Calculations on decomposition of adsorbed Al(CH3)3 to adsorbed Al(CH3)2 and adsorbed CH3 on the Pt(111) surface with harmonic transition-state theory on optB88-vdW//rev-vdW-DF2 (remark: the same calculation in rev-vdW-DF2 missed its lab check on barriers; a reactant or product has no intact minimum; further bonds break past the saddle) yield a log10 of the reactive sticking probability at 300 °C of 0.0.
Calculations on the reaction Al(EtCp)(CH3)2* → Al(CH3)2* + (EtCp)* on Al/Ru-terminated RuAl(110) with RPBE//rev-vdW-DF2 (remark: further bonds break past the saddle; the top lies below the separated reactants or products) yield an Ea,app (from the gas-phase reactant) of -0.71 eV.
Calculations on the reaction 5 MoOCl4(g) + 3 SiCl4(g) + 21 H2(g) → Mo5Si3(s) + 32 HCl(g) + 5 H2O(g) with optB88-vdW//rev-vdW-DF2 (remark: this method missed its lab check, putting depositions too far uphill) yield an electronic energy of reaction of 12.55 eV, a ΔG_rxn (200 °C, each gas at 1 bar) of 6.96 eV, a ΔG_rxn (300 °C, each gas at 1 bar) of 5.60 eV and a ΔG_rxn (400 °C, each gas at 1 bar) of 4.28 eV.
Calculations on C on Si's site with added F near the interface of nitrided SiO2 on the polar faces of 4H-SiC (3.2 Å into the 4H-SiC from interface 1, the Si face, (0001), of 4H-SiC against nitrided SiO2) with HSE06 (remark: one site in one model; this method missed its lab check) yield an ε(0/-1) − E_VBM, 4H-SiC of 2.45 eV.
With HSE06, we obtain for F_O in the TiN(001)/m-HfO2(010)/TiN(001) stack with 3.7 excess O per nm² (7.4 Å from the electrode's outer plane at interface 1, in the monoclinic HfO2, at a site bonded to 3 Hf, 9.4×10¹³ per cm²) (remark: one site in one model; the charge is unsure) a defect charge q for the Fermi level at that of the electrode of 1 e.
Calculations on CH3 on Al/Rh-terminated RhAl(110) with 5.9 preadsorbed Cl atoms/nm² (1.01 nm² cell) with optB88-vdW//rev-vdW-DF2 (remark: the same calculation in rev-vdW-DF2 missed its lab check on clean surfaces) yield an energy of adsorption (negative = exothermic) of -1.53 eV and an adsorption energy difference from the bare surface (positive if weaker) of 0.30 eV.
Calculations on the 48 In atoms in amorphous In-Ga oxide (In:Ga = 2:1) (defect-free, quenched sample 8) with r2SCAN (remark: such values missed their lab check, which had only other elements; a learned potential made the glass) yield a mean abs(C_Q) of In-115 over all sites of 217 MHz, a mean absolute ¹¹⁵In C_Q of the 14 InO5 sites of 221 MHz, a mean absolute ¹¹⁵In C_Q of the 30 InO6 sites of 215 MHz and a mean absolute ¹¹⁵In C_Q of the 4 InO7 sites of 218 MHz.
Calculations on a free-standing (001) film of 6 cation layers cut from tetragonal (P42/nmc) ZrO2 (indexed on a 3.6 × 3.6 × 5.2 Å cell, with 4 H2O taken up on each face per 26 Å² cell) with PBEsol on r²SCAN+rVV10 geometries (remark: the same calculation in r2SCAN+rVV10 missed its lab check; the bare film is only metastable; it may have no barrier to the lower form; only metastable) yield a total-energy change on adsorption per H2O added to the pristine slab (negative if stabilizing) of -0.948 eV.